Calculated properties

When trigonal GeSiTe3 [P-31m, No. 162] is calculated with the Boltzmann equation for a metal (on r2SCAN's electron-phonon coupling, with PBEsol's spin-orbit correction), the electron mean free path λ at 300 K (r2SCAN, with any SOC correction) is 5.1 nm, the phonon-limited electrical resistivity at 300 K (r2SCAN, including any spin-orbit correction) is 122.65 uOhm cm, the r2SCAN resistivity of a square wire of width 8 nm at 300 K, including any spin-orbit correction is 147.4 uOhm cm, the Drude momentum relaxation time of electrons at 300 K in r2SCAN, with any spin-orbit coupling correction included is 7.4 fs, the resistivity anisotropy ρ_max/ρ_min is 2.14 and the electron-phonon resistivity at 300 K along the direction of highest conductivity is 100.87 uOhm cm.
When tetragonal Hf2YN3 [I4/mmm, No. 139] is calculated with the Boltzmann equation for a metal (on r2SCAN's electron-phonon coupling, with PBEsol's spin-orbit correction), the electron mean free path λ at 300 K (r2SCAN, with any SOC correction) is 5.9 nm, the phonon-limited electrical resistivity at 300 K (r2SCAN, including any spin-orbit correction) is 19.45 uOhm cm, the Drude momentum relaxation time of electrons at 300 K in r2SCAN, with any spin-orbit coupling correction included is 5.7 fs, the resistivity anisotropy ρ_max/ρ_min is 1.17 and the electron-phonon resistivity at 300 K along the direction of highest conductivity is 17.55 uOhm cm.
We ran the Boltzmann equation for a metal (on r2SCAN's electron-phonon coupling, with PBEsol's spin-orbit correction) on monoclinic AgI2 [C2/m, No. 12] and found that its electron mean free path λ at 300 K (r2SCAN, with any SOC correction) is 3.2 nm, its phonon-limited electrical resistivity at 300 K (r2SCAN, including any spin-orbit correction) is 79.55 uOhm cm, its r2SCAN resistivity of a square wire of width 8 nm at 300 K, including any spin-orbit correction is 90.1 uOhm cm, its Drude relaxation time at 300 K is 5.66 fs, its r2SCAN electrical resistivity anisotropy ratio (max/min, including any SOC correction) is 74.57 and its phonon-limited resistivity at 300 K along the most conductive direction (r2SCAN, with any spin-orbit correction) is 43.51 uOhm cm.
When Y3Pd2Au3 [P-62m] is calculated with the Boltzmann equation for a metal (on r2SCAN's electron-phonon coupling, with PBEsol's spin-orbit correction), the electron mean free path λ at 300 K (r2SCAN, with any SOC correction) is 4.7 nm, the phonon-limited electrical resistivity at 300 K (r2SCAN, including any spin-orbit correction) is 41.95 uOhm cm, the r2SCAN resistivity of a square wire of width 8 nm at 300 K, including any spin-orbit correction is 53.2 uOhm cm, the Drude relaxation time at 300 K is 8.4 fs, the r2SCAN electrical resistivity anisotropy ratio (max/min, including any SOC correction) is 1.14 and the phonon-limited resistivity at 300 K along the most conductive direction (r2SCAN, with any spin-orbit correction) is 40.25 uOhm cm.
In experiments on TiO (NaCl type, Fm-3m), the resistivity is 300 μΩ cm (300 K). When epsilon-titanium monoxide is calculated with phonons alone in r2SCAN, at 300 K, the electron mean free path λ at 300 K (r2SCAN, with any SOC correction) is 24.2 nm and the phonon-limited electrical resistivity at 300 K is 24.90 uOhm cm.
We ran the Boltzmann equation for a metal (on r2SCAN's electron-phonon coupling, with PBEsol's spin-orbit correction) on tetragonal Ag2Pd5Ce [I4/mmm, No. 139] and found that its electron mean free path λ at 300 K (r2SCAN, with any SOC correction) is 28.0 nm, its phonon-limited electrical resistivity at 300 K (r2SCAN, including any spin-orbit correction) is 22.72 uOhm cm, its r2SCAN resistivity of a square wire of width 8 nm at 300 K, including any spin-orbit correction is 37.7 uOhm cm, its Drude relaxation time at 300 K is 63.1 fs, its r2SCAN electrical resistivity anisotropy ratio (max/min, including any SOC correction) is 2.06 and its phonon-limited resistivity at 300 K along the most conductive direction (r2SCAN, with any spin-orbit correction) is 14.91 uOhm cm.
We ran the Boltzmann equation for a metal (on r2SCAN's electron-phonon coupling, with PBEsol's spin-orbit correction) on rhombohedral BiSc2Se [R-3m, No. 166] and found that its electron mean free path λ at 300 K (r2SCAN, with any SOC correction) is 3.8 nm, its phonon-limited electrical resistivity at 300 K is 48.54 uOhm cm, its r2SCAN resistivity of a square wire of width 8 nm at 300 K, including any spin-orbit correction is 60.4 uOhm cm, its Drude momentum relaxation time of electrons at 300 K in r2SCAN, with any spin-orbit coupling correction included is 7.9 fs, its r2SCAN electrical resistivity anisotropy ratio (max/min, including any SOC correction) is 1.66 and its phonon-limited resistivity at 300 K along the most conductive direction (r2SCAN, with any spin-orbit correction) is 42.13 uOhm cm.
When K2PtAg3 [R-3m] is calculated with the Boltzmann equation for a metal (on r2SCAN's electron-phonon coupling, with PBEsol's spin-orbit correction), the electron mean free path λ at 300 K (r2SCAN, with any SOC correction) is 15.4 nm, the phonon-limited electrical resistivity at 300 K (r2SCAN, including any spin-orbit correction) is 15.49 uOhm cm, the r2SCAN resistivity of a square wire of width 8 nm at 300 K, including any spin-orbit correction is 32.0 uOhm cm, the Drude momentum relaxation time of electrons at 300 K in r2SCAN, with any spin-orbit coupling correction included is 19.5 fs, the resistivity anisotropy ρ_max/ρ_min is 1.76 and the electron-phonon resistivity at 300 K along the direction of highest conductivity is 11.02 uOhm cm.
We ran the Boltzmann equation for a metal (on r2SCAN's electron-phonon coupling, with PBEsol's spin-orbit correction) on Ta4NbC4 [I4/m] and found that its electron mean free path λ at 300 K (r2SCAN, with any SOC correction) is 4.4 nm, its phonon-limited electrical resistivity at 300 K (r2SCAN, including any spin-orbit correction) is 41.24 uOhm cm, its r2SCAN resistivity of a square wire of width 8 nm at 300 K, including any spin-orbit correction is 60.2 uOhm cm, its Drude momentum relaxation time of electrons at 300 K in r2SCAN, with any spin-orbit coupling correction included is 8.0 fs, its resistivity anisotropy ρ_max/ρ_min is 1.05 and its electron-phonon resistivity at 300 K along the direction of highest conductivity is 39.97 uOhm cm.
When ZrNbC2 [R-3m] is calculated with phonons alone in r2SCAN, at 300 K, the electron mean free path λ at 300 K (r2SCAN, with any SOC correction) is 5.1 nm and the phonon-limited electrical resistivity at 300 K (r2SCAN, including any spin-orbit correction) is 22.47 uOhm cm.
We ran phonons alone in r2SCAN, at 300 K on tetragonal Sc5BSe4 [I4/m, No. 87] and found that its electron mean free path λ at 300 K (r2SCAN, with any SOC correction) is 6.7 nm and its phonon-limited electrical resistivity at 300 K (r2SCAN, including any spin-orbit correction) is 29.91 uOhm cm.
When tetragonal HgRhHf4 [P4/mmm, No. 123] is calculated with the Boltzmann equation for a metal (on r2SCAN's electron-phonon coupling, with PBEsol's spin-orbit correction), the electron mean free path λ at 300 K (r2SCAN, with any SOC correction) is 5.0 nm, the phonon-limited electrical resistivity at 300 K is 33.53 uOhm cm, the r2SCAN resistivity of a square wire of width 8 nm at 300 K, including any spin-orbit correction is 35.7 uOhm cm, the Drude momentum relaxation time of electrons at 300 K in r2SCAN, with any spin-orbit coupling correction included is 10.6 fs, the r2SCAN electrical resistivity anisotropy ratio (max/min, including any SOC correction) is 2.94 and the phonon-limited resistivity at 300 K along the most conductive direction (r2SCAN, with any spin-orbit correction) is 26.15 uOhm cm.
When tetragonal PbLaBa [I4/mmm, No. 139] is calculated with the Boltzmann equation for a metal (on r2SCAN's electron-phonon coupling, with PBEsol's spin-orbit correction), the electron mean free path λ at 300 K (r2SCAN, with any SOC correction) is 3.1 nm, the phonon-limited electrical resistivity at 300 K is 285.95 uOhm cm, the r2SCAN resistivity of a square wire of width 8 nm at 300 K, including any spin-orbit correction is 238.1 uOhm cm, the Drude momentum relaxation time of electrons at 300 K in r2SCAN, with any spin-orbit coupling correction included is 6.2 fs, the r2SCAN electrical resistivity anisotropy ratio (max/min, including any SOC correction) is 18.48 and the phonon-limited resistivity at 300 K along the most conductive direction (r2SCAN, with any spin-orbit correction) is 195.80 uOhm cm.
When monoclinic Pr2C2H [C2/c, No. 15] is calculated with phonons alone in r2SCAN, at 300 K, the electron mean free path λ at 300 K (r2SCAN, with any SOC correction) is 5.8 nm and the phonon-limited electrical resistivity at 300 K (r2SCAN, including any spin-orbit correction) is 72.37 uOhm cm.
We ran the Boltzmann equation for a metal (on r2SCAN's electron-phonon coupling, with PBEsol's spin-orbit correction) on cubic Re2NbTi [Fm-3m, No. 225] and found that its electron mean free path λ at 300 K (r2SCAN, with any SOC correction) is 15.5 nm, its phonon-limited electrical resistivity at 300 K is 6.70 uOhm cm, its r2SCAN resistivity of a square wire of width 8 nm at 300 K, including any spin-orbit correction is 20.3 uOhm cm, its Drude momentum relaxation time of electrons at 300 K in r2SCAN, with any spin-orbit coupling correction included is 19.2 fs, its r2SCAN electrical resistivity anisotropy ratio (max/min, including any SOC correction) is 1.00 and its phonon-limited resistivity at 300 K along the most conductive direction (r2SCAN, with any spin-orbit correction) is 6.70 uOhm cm.
When monoclinic Ti8C3N4 [C2/m, No. 12] is calculated with phonons alone in r2SCAN, at 300 K, the electron mean free path λ at 300 K (r2SCAN, with any SOC correction) is 8.6 nm and the phonon-limited electrical resistivity at 300 K (r2SCAN, including any spin-orbit correction) is 22.05 uOhm cm.
When trigonal Nb2HfC3 [P-3m1, No. 164] is calculated with the Boltzmann equation for a metal (on r2SCAN's electron-phonon coupling, with PBEsol's spin-orbit correction), the electron mean free path λ at 300 K (r2SCAN, with any SOC correction) is 4.4 nm, the phonon-limited electrical resistivity at 300 K is 29.86 uOhm cm, the r2SCAN resistivity of a square wire of width 8 nm at 300 K, including any spin-orbit correction is 43.0 uOhm cm, the Drude momentum relaxation time of electrons at 300 K in r2SCAN, with any spin-orbit coupling correction included is 5.8 fs, the r2SCAN electrical resistivity anisotropy ratio (max/min, including any SOC correction) is 1.12 and the phonon-limited resistivity at 300 K along the most conductive direction (r2SCAN, with any spin-orbit correction) is 28.76 uOhm cm.
We ran phonons alone in r2SCAN, at 300 K on cubic Zn7Ag [Fm-3m, No. 225] and found that its electron mean free path λ at 300 K (r2SCAN, with any SOC correction) is 11.9 nm and its phonon-limited electrical resistivity at 300 K is 7.04 uOhm cm.
We ran phonons alone in r2SCAN, at 300 K on Pd5InAs [P4/mmm] and found that its electron mean free path λ at 300 K (r2SCAN, with any SOC correction) is 28.7 nm and its phonon-limited electrical resistivity at 300 K (r2SCAN, including any spin-orbit correction) is 12.77 uOhm cm.
When trigonal Al2TbSi2 [P-3m1, No. 164] is calculated with phonons alone in r2SCAN, at 300 K, the electron mean free path λ at 300 K (r2SCAN, with any SOC correction) is 11.7 nm and the phonon-limited electrical resistivity at 300 K (r2SCAN, including any spin-orbit correction) is 15.51 uOhm cm.
We ran phonons alone in r2SCAN, at 300 K on cubic InSc2S4 [Fd-3m, No. 227] and found that its electron mean free path λ at 300 K (r2SCAN, with any SOC correction) is 2.9 nm and its phonon-limited electrical resistivity at 300 K (r2SCAN, including any spin-orbit correction) is 139.35 uOhm cm.
When trigonal Al4HfC4 [P-3m1, No. 164] is calculated with the Boltzmann equation for a metal (on r2SCAN's electron-phonon coupling, with PBEsol's spin-orbit correction), the electron mean free path λ at 300 K (r2SCAN, with any SOC correction) is 6.3 nm, the phonon-limited electrical resistivity at 300 K is 111.52 uOhm cm, the r2SCAN resistivity of a square wire of width 8 nm at 300 K, including any spin-orbit correction is 111.5 uOhm cm, the Drude momentum relaxation time of electrons at 300 K in r2SCAN, with any spin-orbit coupling correction included is 14.7 fs, the r2SCAN electrical resistivity anisotropy ratio (max/min, including any SOC correction) is 25.88 and the phonon-limited resistivity at 300 K along the most conductive direction (r2SCAN, with any spin-orbit correction) is 75.78 uOhm cm.
We ran phonons alone in r2SCAN, at 300 K on monoclinic Y6N5 [C2/m, No. 12] and found that its electron mean free path λ at 300 K (r2SCAN, with any SOC correction) is 11.4 nm and its phonon-limited electrical resistivity at 300 K is 27.84 uOhm cm.
We ran the Boltzmann equation for a metal (on r2SCAN's electron-phonon coupling, with PBEsol's spin-orbit correction) on Th2Tl [I4/mcm] and found that its electron mean free path λ at 300 K (r2SCAN, with any SOC correction) is 4.2 nm, its phonon-limited electrical resistivity at 300 K (r2SCAN, including any spin-orbit correction) is 59.93 uOhm cm, its r2SCAN resistivity of a square wire of width 8 nm at 300 K, including any spin-orbit correction is 58.8 uOhm cm, its Drude momentum relaxation time of electrons at 300 K in r2SCAN, with any spin-orbit coupling correction included is 10.7 fs, its resistivity anisotropy ρ_max/ρ_min is 1.80 and its electron-phonon resistivity at 300 K along the direction of highest conductivity is 42.12 uOhm cm.
When trigonal Mo2Si [P-31m, No. 162] is calculated with phonons alone in r2SCAN, at 300 K, the electron mean free path λ at 300 K (r2SCAN, with any SOC correction) is 5.5 nm and the phonon-limited electrical resistivity at 300 K is 42.47 uOhm cm.
When hexagonal Nb2Zr3Ge3 [P6_3/mcm, No. 193] is calculated with phonons alone in r2SCAN, at 300 K, the electron mean free path λ at 300 K (r2SCAN, with any SOC correction) is 3.9 nm and the phonon-limited electrical resistivity at 300 K is 61.74 uOhm cm.
We ran the Boltzmann equation for a metal (on r2SCAN's electron-phonon coupling, with PBEsol's spin-orbit correction) on rhombohedral Sn2Na5 [R-3m, No. 166] and found that its electron mean free path λ at 300 K (r2SCAN, with any SOC correction) is 10.9 nm, its phonon-limited electrical resistivity at 300 K is 34.95 uOhm cm, its r2SCAN resistivity of a square wire of width 8 nm at 300 K, including any spin-orbit correction is 63.3 uOhm cm, its Drude momentum relaxation time of electrons at 300 K in r2SCAN, with any spin-orbit coupling correction included is 17.9 fs, its r2SCAN electrical resistivity anisotropy ratio (max/min, including any SOC correction) is 1.76 and its phonon-limited resistivity at 300 K along the most conductive direction (r2SCAN, with any spin-orbit correction) is 29.90 uOhm cm.
When Hf3GaC [Cmcm] is calculated with the Boltzmann equation for a metal (on r2SCAN's electron-phonon coupling, with PBEsol's spin-orbit correction), the electron mean free path λ at 300 K (r2SCAN, with any SOC correction) is 5.1 nm, the phonon-limited electrical resistivity at 300 K (r2SCAN, including any spin-orbit correction) is 28.92 uOhm cm, the r2SCAN resistivity of a square wire of width 8 nm at 300 K, including any spin-orbit correction is 20.4 uOhm cm, the Drude momentum relaxation time of electrons at 300 K in r2SCAN, with any spin-orbit coupling correction included is 9.7 fs, the resistivity anisotropy ρ_max/ρ_min is 3.62 and the electron-phonon resistivity at 300 K along the direction of highest conductivity is 15.37 uOhm cm.
When cubic InSc3O [Pm-3m, No. 221] is calculated with phonons alone in r2SCAN, at 300 K, the electron mean free path λ at 300 K (r2SCAN, with any SOC correction) is 4.7 nm and the phonon-limited electrical resistivity at 300 K is 33.13 uOhm cm.
When orthorhombic Hf3SiC [Cmcm, No. 63] is calculated with the Boltzmann equation for a metal (on r2SCAN's electron-phonon coupling, with PBEsol's spin-orbit correction), the electron mean free path λ at 300 K (r2SCAN, with any SOC correction) is 5.2 nm, the phonon-limited electrical resistivity at 300 K (r2SCAN, including any spin-orbit correction) is 29.83 uOhm cm, the r2SCAN resistivity of a square wire of width 8 nm at 300 K, including any spin-orbit correction is 24.6 uOhm cm, the Drude momentum relaxation time of electrons at 300 K in r2SCAN, with any spin-orbit coupling correction included is 10.2 fs, the r2SCAN electrical resistivity anisotropy ratio (max/min, including any SOC correction) is 2.68 and the phonon-limited resistivity at 300 K along the most conductive direction (r2SCAN, with any spin-orbit correction) is 17.44 uOhm cm.
When tetragonal RuMg8 [I4/mmm, No. 139] is calculated with phonons alone in r2SCAN, at 300 K, the electron mean free path λ at 300 K (r2SCAN, with any SOC correction) is 17.1 nm and the phonon-limited electrical resistivity at 300 K (r2SCAN, including any spin-orbit correction) is 14.03 uOhm cm.
We ran phonons alone in r2SCAN, at 300 K on monoclinic Ti5O [C2/c, No. 15] and found that its electron mean free path λ at 300 K (r2SCAN, with any SOC correction) is 2.4 nm and its phonon-limited electrical resistivity at 300 K is 115.25 uOhm cm.